Simulation summary

* tetragonal CoNi12V3 (P4/mmm): r2SCAN meta-GGA plasma frequency 2.32 eV, rms Fermi velocity 1.85 ×10⁵ m/s, resistivity times mean free path 20.9 ×10⁻¹⁶ Ω m², lowest plasma frequency 2.01 eV, highest plasma frequency 2.46 eV, resistivity times mean free path along best axis 18.4 ×10⁻¹⁶ Ω m²
* tetragonal NbP2Ti2 (P4/mbm): r2SCAN meta-GGA plasma frequency 3.92 eV, rms Fermi velocity 3.79 ×10⁵ m/s, resistivity times mean free path 13.6 ×10⁻¹⁶ Ω m², lowest plasma frequency 3.20 eV, highest plasma frequency 4.23 eV, resistivity times mean free path along best axis 12.5 ×10⁻¹⁶ Ω m²
* monoclinic Cr2NiRh6 (C2/m): r2SCAN meta-GGA plasma frequency 4.84 eV, rms Fermi velocity 3.60 ×10⁵ m/s, resistivity times mean free path 8.31 ×10⁻¹⁶ Ω m², lowest plasma frequency 4.50 eV, highest plasma frequency 5.11 eV, resistivity times mean free path along best axis 7.53 ×10⁻¹⁶ Ω m²
* Zr2AuB2 (Cmmm): r2SCAN meta-GGA plasma frequency 5.40 eV, rms Fermi velocity 5.77 ×10⁵ m/s, resistivity times mean free path 10.7 ×10⁻¹⁶ Ω m², lowest plasma frequency 4.25 eV, highest plasma frequency 6.00 eV, resistivity times mean free path along best axis 9.44 ×10⁻¹⁶ Ω m²
* AuIn6Ge2 (P-62m): r2SCAN meta-GGA plasma frequency 5.94 eV, rms Fermi velocity 9.06 ×10⁵ m/s, resistivity times mean free path 13.6 ×10⁻¹⁶ Ω m², lowest plasma frequency 5.82 eV, highest plasma frequency 6.18 eV, resistivity times mean free path along best axis 12.8 ×10⁻¹⁶ Ω m²
* orthorhombic AgBa3In2 (Cmmm): r2SCAN meta-GGA plasma frequency 3.50 eV, rms Fermi velocity 5.91 ×10⁵ m/s, resistivity times mean free path 24.4 ×10⁻¹⁶ Ω m², lowest plasma frequency 2.55 eV, highest plasma frequency 4.16 eV, resistivity times mean free path along best axis 16.8 ×10⁻¹⁶ Ω m²
* K2PaTeO6 (P4mm): r2SCAN meta-GGA plasma frequency 1.83 eV, rms Fermi velocity 3.74 ×10⁵ m/s, resistivity times mean free path 58.2 ×10⁻¹⁶ Ω m², lowest plasma frequency 1.13 eV, highest plasma frequency 2.74 eV, resistivity times mean free path along best axis 26.6 ×10⁻¹⁶ Ω m²
* orthorhombic Ag2SbSeTe2 (Cmc21): r2SCAN+rVV10 plasma frequency 1.99 eV, rms Fermi velocity 2.77 ×10⁵ m/s, resistivity times mean free path 36.9 ×10⁻¹⁶ Ω m², lowest plasma frequency 1.81 eV, highest plasma frequency 2.26 eV, resistivity times mean free path along best axis 32.3 ×10⁻¹⁶ Ω m²